HSE06 gives defect-free O site near the all-amorphous interface of SiO2 on InGaZnO4 (6.4 Å into the amorphous InGaZnO4 from interface 1, total charge +1, reaction: O-H → H on another O, sought towards the channel's middle) (remark: one path at one site in one model; the start is hardly a minimum; not checked against measurements) an activation energy of the forward reaction of 0.02 eV and a reaction energy of -0.28 eV.

HSE06 gives a normal Si-Si bond close to the Si(001)/SiO2 interface in model 2 (1.9 Å into the Si from interface 1, total charge 0, reaction: Si-Si + H2O → Si-OH + H-Si) (remark: one path at one site in one model; not checked against measurements) an activation energy of the forward reaction of 1.80 eV, a reverse reaction barrier of 2.24 eV and a reaction energy of -0.45 eV.

r²SCAN+rVV10 gives a regular Si-N bond near the interface of nitrided SiO2 on 4H-SiC(11-20) (0.8 Å into the 4H-SiC from interface 1, total charge 0, reaction: Si-N + H2 → Si-H + H-N) (remark: one path at one site in one model; not checked against measurements) an activation energy of the forward reaction of 2.08 eV, a reverse reaction barrier of 0.92 eV and a reaction energy of 1.16 eV.

HISS gives Si dangling bond (two Si and one O back bonds) near the interface of HfO2 on Si(001) with a SiO2 interlayer (0.6 Å into the Si from interface 1, the upper (001) face of Si against SiO2, total charge 0, reaction: Si-H + HCl → Si-Cl + H2) (remark: one path at one site in one model; not checked against measurements) an activation energy of the forward reaction of 2.68 eV.

HISS predicts that a trivalent silicon defect (neighbors: 2 Ge + 1 O) near the interface of Si-lattice-matched strained Si0.75Ge0.25(001) with a HfO2-on-SiO2 dielectric (0.4 Å into the Si0.75Ge0.25 from interface 4, the lower (001) face of Si0.75Ge0.25 against SiO2, total charge 0, reaction: Si-H → bare Si + H on a nearby anion) (remark: one path at one site in one model; the same calculation in HSE06 missed its lab check) has an activation energy of the forward reaction of 2.90 eV.

HISS predicts that a Si dangling bond back-bonded to three O atoms near the interface of SiO2 on Si0.75Ge0.25(001) strained to Si (3.6 Å into the amorphous SiO2 from interface 2, total charge 0, reaction: Si-F + H2O → Si-OH + HF) (remark: one path at one site in one model; not checked against measurements) has an activation energy of the forward reaction of 1.40 eV.

r2SCAN gives a regular O atom near the interface of amorphous Al2O3 on amorphous InGaZnO4 (1.6 Å into the amorphous InGaZnO4 from interface 2, total charge +1, reaction: O-H → H on another O, sought towards the channel's middle) (remark: one path at one site in one model; an end point may not be fully relaxed; may include a change elsewhere in the stack; the reactants have a lower arrangement; not checked against measurements) an activation energy of the forward reaction of 0.04 eV.

RPBE gives near-interface Si dangling bond (back bonds: 2 Si, 1 O) in HfO2 on Si(001) (0.4 Å into the Si from interface 1, the upper (001) face of Si against HfO2, total charge 0, reaction: Si• + H2 → Si-H + H) (remark: one path at one site in one model; the released atom ends up bonded, not free; the same calculation in HSE06 missed its lab check) an activation energy of the forward reaction of 0.82 eV.

r2SCAN predicts that a regular O atom near the interface of amorphous HfO2 on amorphous InGaZn4O7 (5.4 Å into the amorphous HfO2 from interface 1, total charge +1, reaction: O-H → H on another O, sought towards the channel's middle) (remark: one path at one site in one model; the start is hardly a minimum; not checked against measurements) has an activation energy of the forward reaction of 0.02 eV and a reaction energy of -0.70 eV.

RPBE predicts that near-interfacial V_O in an amorphous Al2O3/In3GaZn2O8 bilayer, both layers amorphous (1.4 Å into the amorphous Al2O3 from interface 2, total charge 0, reaction: the O vacancy + H2 → 2 H on its cations) (remark: one path at one site in one model; the reactants have a lower arrangement; not checked against measurements) has an activation energy of the forward reaction of 0.76 eV and a reaction energy of -1.28 eV.

HSE06 gives an O vacancy near the interface of SiO2 on the polar faces of GaN (0.7 Å into the amorphous SiO2 from interface 1, the Ga face, (0001), of GaN against SiO2, total charge +1, reaction: H in the O vacancy → the vacancy + H on a nearby anion) (remark: one path at one site in one model; not checked against measurements) an activation energy of the forward reaction of 2.27 eV, a reverse reaction barrier of 1.69 eV and a reaction energy of 0.58 eV.